We ran r2SCAN+D3(BJ)-ATM on trigonal LaZrBiO6 (P312) and found that its heat of formation is -2.6 eV/atom.
When AgCuHgGeS4 (I-4) (on the lattice of AgCuHgSnS4) is calculated with HSE06 hybrid DFT, the calculated energy gap is 1.0 eV.
When triclinic Ag2TaAsO6 (P-1) is calculated with r2SCAN meta-GGA (remark: without LO-TO splitting), the maximum zone-center phonon frequency (no LO-TO splitting) is 916 cm⁻¹.
We ran HSE06 hybrid DFT on orthorhombic Fe4SbAs (Imma) and found that its calculated energy gap is 0.0 eV.